DFT results

Compound & Space group & System & Theory & Average volume per atom [Å3/atom] \\
\hline
Ge4Si3C3 & R3m & under 3 GPa & GGA-PBEsol & 15 \\